Computed values

Task: estimate the VASP (LDA) result for the In recoil in AlAs under +2.4% strain.
Answer: threshold displacement energy 9.94 eV, formation energy of the Frenkel defect 5.23 eV, return barrier 0.298 eV and relaxation volume Ω_rel of the pair -1.12 Å^3